Simulation summary

Compound & Space group & Method & Density of states within about 0.4 eV of the Fermi energy [states/eV per atom] \\
\hline
LaYP$_2$ & No. 166 & HISS & 0.030 \\
Sr$_2$Pt$_4$AlSi$_3$ & No. 115 & r2SCAN+SOC & 0.497 \\